Simulation summary

r²SCAN gives Ge on Si's site next to P on Si's site in beta-Si3N4 (P63/m) (charge +1) (remark: such values missed their lab check) a ΔE_B(N 1s) w.r.t. perfect bulk (initial-state approx., 1 atom, 2.9 Å from defect center) of 1.47 eV, a ΔE_B(N 1s) w.r.t. perfect bulk (initial-state approx., 1 atom, 3.0 Å from defect center) of 0.64 eV, an initial-state contribution to the Si 2p XPS binding-energy shift from the pristine crystal, averaged over 2 atoms 3.6 Å from the defect centre of 0.69 eV, an initial-state Si 2p core-level binding-energy shift relative to the perfect crystal (single atom 3.9 Å from the defect center, lower value of the 2 inequivalent sites at that distance) of 0.33 eV, an initial-state Si 2p core-level binding energy shift relative to the pristine crystal for an atom 3.9 Å from the defect center (higher value of 2 inequivalent site types at that distance) of 0.70 eV and a ΔE_B(Si 2p) w.r.t. perfect bulk (initial-state approx., 1 atom, 4.2 Å from defect center) of 0.33 eV.